DFT results

| Crystal | System | Functional | Remark | Mean bond distance of the stretching bonds [Å] |
|---|---|---|---|---|
| amorphous SiO<sub>2</sub> surface with 4.1 OH groups per nm² | band of the Si-O stretch of OH bonded to Si (mixed with the bend of OH bonded to Si; motion of the slab's own bonds; the higher in wavenumber of 2 such; one mode per cell) at the reacting site after the step O-H* + O-MoCl4* → (O)2MoCl3* + HCl (earlier: MoCl5 binds at O-H and loses Cl as HCl), lateral cell size 1.5 nm² | PBEsol | one small patch, and a learned potential made the glass; another conformer than in r2SCAN+rVV10; the product may have lower forms | 1.604 |